Compound	Space group	Case	Functional	Remark	Result
Pt2 Se8 Sn1 Zr1	Pm, no. 6	-	r2SCAN+rVV10	-	volume per atom 24.0 A^3/atom
As2 Ca1 In4	C2/m, no. 12	-	r2SCAN	-	DOS within ~0.2 eV of EF 0.314 states/eV per atom
Cr3 Hf2 N6 Nb1	P3m1, no. 156	-	HSEsol	-	largest local spin magnetic moment μ_spin 2.697 μ_B
Bi2 O9 Si3	P6₃/m, no. 176	-0.75% isotropic strain within the (101̄0) plane	B3PW91	-	calculated Eg (direct) 5.348 eV
Mo5 N3 W1	P3m1, no. 156	+3% isotropic strain within the (0001) plane	OFR2	-	DOS within ~0.2 eV of EF 0.637 states/eV per atom
Ge1 O8 Sr4 Ti1	Cmmm, no. 65	-	r2SCAN	-	mass density 5.338 g cm⁻³; mean nearest-neighbour distance 2.090 Å; a-axis lattice constant 5.451 Å; unit-cell edge length b 12.54 Å; length of lattice vector c 5.449 Å; average distance from the Ti site to its 6 nearest neighbors 1.963 Å
Au1 Ba1 Ge2 Pd1	I4̄m2, no. 119	-	rSCAN	-	DOS within ~0.2 eV of EF 0.538 states/eV per atom
Ba1 Cu2 P2	P4/nmm, no. 129	-	r2SCAN	doubtful	DOS within ~0.2 eV of EF 0.388 states/eV per atom
Ta1 Ti1 W2	Fm3̄m, no. 225	-	PET-MAD-S 1.6 (machine-learned potential)	-	bulk elastic modulus 197 GPa
PrSCl	P4/nmm	-	LC-ωPBE	-	largest local spin magnetic moment μ_spin 1.886 μ_B
Ni1 Rh1 Ta5 V1	P1, no. 1	P1 ordering, 50% unlike pairs	HSE06	-	calculated E_gap 0.00 eV
SrGe2P2	R-3m	-	rev-vdW-DF2	-	calculated E_gap 0.00 eV